r2SCAN+rVV10//rev-vdW-DF2 run on reaction Ru(acac)2(CO)2* + O* → Ru(acac)2(CO)* + CO2* on Ru(0001), acac: acetylacetonate (remark: the same calculation in rev-vdW-DF2 missed its lab check; only an estimate, as no saddle converged) finished: barrier height from the separately adsorbed reactants = 1.39 eV
optB88-vdW//rev-vdW-DF2 run on H* + Ru(CH3)Cl3* → CH4* + RuCl3* on Al-terminated RuAl(100) (remark: the same calculation in rev-vdW-DF2 missed its lab check) finished: barrier height from the separately adsorbed reactants = 0.79 eV
rev-vdW-DF2 run on the reaction Co(acac)2* + H* → Co(acac)* + Hacac* on Co(0001), Hacac: acetylacetone (enol), acac: acetylacetonate (remark: this method missed its lab check; only an estimate, as no saddle converged) finished: barrier height from the separately adsorbed reactants = 1.63 eV
rev-vdW-DF2 run on the reaction NH2* + O* → NH* + OH* on Si-terminated NbSi2(10-12) (remark: this method missed its lab check; the surface itself rearranges; the barrier may be too low, as DFT didn't follow the whole path) finished: barrier height from the separately adsorbed reactants = 1.21 eV
rev-vdW-DF2 run on elementary step (CH3)3CN* + O* → CH3C(CH2)(CH3)N* + OH* on W(110) (remark: this method missed its lab check) finished: barrier height from the separately adsorbed reactants = 1.61 eV
optB88-vdW//rev-vdW-DF2 run on the reaction MoCp2Cl2* + Al* → MoCp2Cl* + AlCl* on Mo(110) (remark: the same calculation in rev-vdW-DF2 missed its lab check; further bonds break past the saddle) finished: barrier height from the separately adsorbed reactants = 0.13 eV
RPBE//rev-vdW-DF2 run on elementary step CHCHCC(C)O* + O* → CCHCC(C)O* + OH* on Ir(211) finished: barrier height from the separately adsorbed reactants = 2.33 eV
r2SCAN+rVV10//rev-vdW-DF2 run on the reaction TiCl4* + Si* → TiCl3* + SiCl* on Si-terminated TiSi(210) (axes b < c < a) (remark: the same calculation in rev-vdW-DF2 missed its lab check; a lower minimum lies just before the saddle) finished: barrier height from the separately adsorbed reactants = 0.91 eV
RPBE//rev-vdW-DF2 run on elementary step H2O* + O* → 2OH* on NiSi(111) with mixed Ni/Si termination (remark: a lower minimum lies just before the saddle; the top lies below the separated reactants or products) finished: barrier height from the separately adsorbed reactants = -0.16 eV
RPBE//rev-vdW-DF2 run on reaction TiBr4* + SiCl3* → TiBr3* + SiBrCl3* on Si-terminated C49-TiSi2(021) (axes a < c < b) (remark: the path may rise further; only an estimate, as no saddle converged; further bonds break past the saddle; the top lies below the separated reactants or products) finished: barrier height from the separately adsorbed reactants = 0.07 eV
optB88-vdW//rev-vdW-DF2 run on surface reaction Ti(C2H5)F3(ads) + H(ads) → TiF3(ads) + C2H6(ads) on γ-TiAl(110), Al-terminated (remark: the same calculation in rev-vdW-DF2 missed its lab check; a much lower path may exist) finished: barrier height from the separately adsorbed reactants = 1.21 eV
r2SCAN+rVV10//rev-vdW-DF2 run on the reaction Al(C2H5)3Cl* + Ta(CH3)3Cl* → Ta(C2H5)(CH3)3Cl* + Al(C2H5)2Cl* on Al-terminated Al3Ta(110) (remark: the same calculation in rev-vdW-DF2 missed its lab check; the barrier may be too low, as DFT didn't follow the whole path; a much lower path may exist; an earlier saddle may be higher) finished: barrier height from the separately adsorbed reactants = 1.95 eV
r2SCAN+rVV10//rev-vdW-DF2 run on reaction Rh(cod)* + O* → Rh(cyclo[CH2CH2CHCHCH2CHCHCH])* + OH* on Rh(111), cod: 1,5-cyclooctadiene (remark: the same calculation in rev-vdW-DF2 missed its lab check; the slab's lower magnetic state isn't used) finished: barrier height from the separately adsorbed reactants = 1.39 eV
rev-vdW-DF2 run on H* + MoH2* → H2* + MoH* on Si-terminated Mo3Si(110) (remark: this method missed its lab check) finished: barrier height from the separately adsorbed reactants = 0.21 eV
rev-vdW-DF2 run on hydrogenation of the surface acac ligand to Hacac* by H2O*, leaving OH*, on Pt(111), Hacac: acetylacetone (enol), acac: acetylacetonate (remark: this method missed its lab check; the top lies below the separated reactants or products) finished: barrier height from the separately adsorbed reactants = 0.23 eV
rev-vdW-DF2 run on the reaction iPr-amd* + H2O* → HiPr-amd* + OH* on Cu(111), HiPr-amd: N,N'-diisopropylacetamidine, iPr-amd: N,N'-diisopropylacetamidinate (remark: this method missed its lab check) finished: barrier height from the separately adsorbed reactants = 0.15 eV
rev-vdW-DF2 run on SiCH3* + H* → CH4* + Si* on the Si-terminated PtSi(011) surface (b < a < c) (remark: this method missed its lab check) finished: barrier height from the separately adsorbed reactants = 2.00 eV
RPBE//rev-vdW-DF2 run on the reaction HI* + O* → OH* + I* on Al-terminated θ-CuAl2(001) finished: barrier height from the separately adsorbed reactants = 0.12 eV
rev-vdW-DF2 run on Si* + MoF5* → SiF* + MoF4* on Si-terminated tetragonal MoSi2(112) (remark: this method missed its lab check; further bonds break past the saddle) finished: barrier height from the separately adsorbed reactants = 0.55 eV
r2SCAN+rVV10//rev-vdW-DF2 run on conversion of adsorbed AlH(CH3)2 and adsorbed TiBr4 into adsorbed AlH(CH3)2Br and adsorbed TiBr3 on Al-terminated Al3Ti(110) (remark: the same calculation in rev-vdW-DF2 missed its lab check; may include the slab's own magnetism; the program warned about an electronic state) finished: barrier height from the separately adsorbed reactants = 0.33 eV
optB88-vdW//rev-vdW-DF2 run on surface reaction Sc(CH3)I2* + H* ⟶ ScI2* + CH4* on the Al/Sc-terminated Al3Sc(111) slab (remark: the same calculation in rev-vdW-DF2 missed its lab check; the saddle is only one stage's, and another may be higher; DFT didn't follow the whole path) finished: barrier height from the separately adsorbed reactants = 0.88 eV
r2SCAN+rVV10//rev-vdW-DF2 run on *MoNI2 + *H → *MoNI + *HI over Mo/N-terminated β-phase Mo2N(001) (remark: the same calculation in rev-vdW-DF2 missed its lab check; only an estimate, as no saddle converged) finished: barrier height from the separately adsorbed reactants = 1.98 eV